Ti(NH)F4 adsorbed on the N/Ti termination of TiN(100) was studied in rev-vdW-DF2, where its smallest bond length between Ti of the adsorbate and N of the surface equals 2.25 Å, its shortest bond from adsorbate Ti to surface Ti equals 3.00 Å, its smallest bond length between F of the adsorbate and Ti of the surface equals 1.97 Å, its smallest bond length between N of the adsorbate and Ti of the surface equals 1.98 Å, its longest titanium-fluorine bond length in the adsorbate equals 2.12 Å and its intra-adsorbate Ti–N bond length equals 1.85 Å.